Simulation summary

DFT-PBEsol gives trigonal ZrCu2P2 [P-3m1] (uniaxially strained by +2.4% along [0001]) (remark: doubtful) a ⟨ε_⊥⟩ of -0.689 %.

DFT-r2SCAN gives tetragonal Hf3Ge2 [P4/mbm] (uniaxially strained by +3.6% along [110]) a ⟨ε_⊥⟩ of -0.987 %.